DFT results

Q: What does DFT-HSE06 give for the (Hf(In)–O(i)) defect complex in Ga1 In1 O4 Zn1 (No. 10) (Ga and Zn ordered in rows, charge +2, spin 1/2, on the In site with 6 O at a mean 2.19 Å, about Cs symmetry, nucleus: O with 1 Zn at 2.00 Å and 3 In at 2.14 to 2.18 Å, 3.95 Å from the atom with the most spin, mean of 2 alike)?
A: The net p spin on the atom (in its PAW sphere) is 0.015 electrons.